Q: What does DFT-LDA give for a (001) film of Ti (about 12 Å thick)?
A: The electronic DOS in a window of about ±0.2 eV centered on the Fermi energy is 2.135 states/eV per atom.

Q: What does DFT (PBE) give for CuAu (space group P-6m2, No. 187)?
A: The electronic DOS in a window of about ±0.2 eV centered on the Fermi energy is 0.309 states/eV per atom and the average vF is 11.03 10⁵ m/s.

Task: estimate the r2SCAN meta-GGA result for Al2Ti (space group Cmmm, No. 65).
Answer: electronic DOS in a window of about ±0.2 eV centered on the Fermi energy 0.400 states/eV per atom

Task: estimate the DFT (PBE) result for the (110) surface of NiCu (space group Pm-3m) (6.0 Å film).
Answer: electronic DOS in a window of about ±0.2 eV centered on the Fermi energy 1.471 states/eV per atom, spin polarization ratio near the Fermi energy -73.13 % and maximum local spin moment 0.412 μB

Task: estimate the DFT (PBEsol) result for the (100) face of AlNaSi (space group P4/nmm, No. 129) (d_slab = 16.4 Å).
Answer: electronic DOS in a window of about ±0.2 eV centered on the Fermi energy 0.096 states/eV per atom

Q: What does r2SCAN meta-GGA give for palladium monosilicide (PdSi) (space group P4/nmm, No. 129)?
A: The electronic DOS in a window of about ±0.2 eV centered on the Fermi energy is 0.234 states/eV per atom and the average vF is 7.466 10⁵ m/s.

Task: estimate the DFT (PBEsol) result for the (101) surface of ThCr2Si2-type BaRh2As2 (space group I4/mmm) (11.5 Å film).
Answer: electronic DOS in a window of about ±0.2 eV centered on the Fermi energy 0.527 states/eV per atom

Q: What does DFT (PBE) give for the (010) face of PtIrSi2 (space group P2_1/m, No. 11) (d_slab = 8.9 Å)?
A: The electronic DOS in a window of about ±0.2 eV centered on the Fermi energy is 0.429 states/eV per atom.

Task: estimate the RPBE result for a (010)-oriented film of NiIrSi2 (thickness ≈ 12 Å, indices referred to the ordered cell, Pt substituted for the outermost Ir).
Answer: electronic DOS in a window of about ±0.2 eV centered on the Fermi energy 0.419 states/eV per atom

Task: estimate the DFT (PBE) result for the (100) face of MoWSi4 (space group C2/m, No. 12) (d_slab = 8.1 Å).
Answer: electronic DOS in a window of about ±0.2 eV centered on the Fermi energy 0.542 states/eV per atom

Q: What does DFT (PBE) give for the (001) face of alpha-molybdenum digermanide (d_slab = 4.3 Å)?
A: The electronic DOS in a window of about ±0.2 eV centered on the Fermi energy is 0.798 states/eV per atom.

Task: estimate the DFT (PBE) result for a (111)-oriented film of diiridium phosphide (Ir2P) (approximately 10 Å thick, with Ni on the outermost Ir sites).
Answer: electronic DOS in a window of about ±0.2 eV centered on the Fermi energy 0.411 states/eV per atom

Q: What does r2SCAN meta-GGA give for the (11-20) face of NbZr3C4 (space group R-3m, No. 166) (d_slab = 6.6 Å)?
A: The electronic DOS in a window of about ±0.2 eV centered on the Fermi energy is 0.336 states/eV per atom.

Task: estimate the vdW-DF-cx result for the (100) face of Fe2YB2 (space group I4/mmm, No. 139) (d_slab = 7.2 Å).
Answer: electronic DOS in a window of about ±0.2 eV centered on the Fermi energy 0.655 states/eV per atom, spin polarization ratio near the Fermi energy -30.45 % and maximum local spin moment 1.470 μB

Q: What does DFT (PBEsol) give for the (10-10) face of magnesium plumbide (Mg2Pb) (space group P-3m1, No. 164) (d_slab = 14.7 Å)?
A: The electronic DOS in a window of about ±0.2 eV centered on the Fermi energy is 0.486 states/eV per atom.

Task: estimate the vdW-DF-C09 result for the (010) face of W3Ta (space group Cmmm, No. 65) (d_slab = 9.0 Å).
Answer: electronic DOS in a window of about ±0.2 eV centered on the Fermi energy 0.678 states/eV per atom

Task: estimate the DFT (PBEsol) result for the (11-20) surface of VTiCN (space group R3m) (7.4 Å film).
Answer: electronic DOS in a window of about ±0.2 eV centered on the Fermi energy 0.544 states/eV per atom

Q: What does DFT (PBE) give for a (111)-oriented film of titanium hydride (TiH2) (approximately 8 Å thick)?
A: The electronic DOS in a window of about ±0.2 eV centered on the Fermi energy is 0.754 states/eV per atom.

Q: What does DFT-LDA give for the (11-20) face of RuTa (space group R-3m, No. 166) (d_slab = 7.3 Å)?
A: The electronic DOS in a window of about ±0.2 eV centered on the Fermi energy is 1.215 states/eV per atom.

Task: estimate the r2SCAN meta-GGA result for a (001)-oriented film of VSr2O4 (approximately 13 Å thick, with Ca on the outermost Sr sites).
Answer: electronic DOS in a window of about ±0.2 eV centered on the Fermi energy 0.411 states/eV per atom, spin polarization ratio near the Fermi energy 92.82 % and maximum local spin moment 0.749 μB

Task: estimate the r2SCAN meta-GGA result for ZrHfN2 (space group Pmmn, No. 59).
Answer: electronic DOS in a window of about ±0.2 eV centered on the Fermi energy 0.250 states/eV per atom

Task: estimate the r2SCAN meta-GGA result for the (111) surface of Sc (space group Fm-3m) (5.4 Å film).
Answer: electronic DOS in a window of about ±0.2 eV centered on the Fermi energy 2.644 states/eV per atom

Q: What does DFT (PBEsol) give for a sheet of SnGeH?
A: The electronic DOS in a window of about ±0.2 eV centered on the Fermi energy is 0.026 states/eV per atom.

Task: estimate the DFT (PBEsol) result for the (0001) face of AlCoW (space group P3_112, No. 151) (d_slab = 4.3 Å).
Answer: electronic DOS in a window of about ±0.2 eV centered on the Fermi energy 0.716 states/eV per atom

Task: estimate the DFT (PBE) result for the (101) face of tetragonal tungsten disilicide (space group I4/mmm, No. 139) (d_slab = 8.9 Å).
Answer: electronic DOS in a window of about ±0.2 eV centered on the Fermi energy 0.432 states/eV per atom

Q: What does PBE+D3(BJ) give for FeCoO4 (space group P2/m)?
A: The electronic DOS in a window of about ±0.2 eV centered on the Fermi energy is 0.611 states/eV per atom, the spin polarization ratio near the Fermi energy is -86.32 % and the maximum local spin moment is 2.048 μB.

Task: estimate the DFT (PBEsol) result for the (100) surface of Pt2Si (space group I4/mmm) (7.9 Å film) (remark: doubtful).
Answer: electronic DOS in a window of about ±0.2 eV centered on the Fermi energy 0.538 states/eV per atom

Task: estimate the vdW-DF-C09 result for NbTa4C5 (space group C2/m, No. 12).
Answer: electronic DOS in a window of about ±0.2 eV centered on the Fermi energy 0.325 states/eV per atom

Task: estimate the DFT-LDA result for the (110) face of rock-salt titanium nitride (d_slab = 7.4 Å).
Answer: electronic DOS in a window of about ±0.2 eV centered on the Fermi energy 0.509 states/eV per atom

Task: estimate the DFT (PBEsol) result for the (110) face of CuAgTi2 (space group P4mm, No. 99) (d_slab = 6.7 Å).
Answer: electronic DOS in a window of about ±0.2 eV centered on the Fermi energy 1.124 states/eV per atom

Q: What does DFT (PBEsol) give for a nanosheet of SnTiS4 (space group P2/m, No. 10) (1 ML)?
A: The electronic DOS in a window of about ±0.2 eV centered on the Fermi energy is 0.145 states/eV per atom.

Task: estimate the r2SCAN meta-GGA result for the (001) face of CoMo2S4 (space group C2/m, No. 12) (d_slab = 5.4 Å).
Answer: electronic DOS in a window of about ±0.2 eV centered on the Fermi energy 0.895 states/eV per atom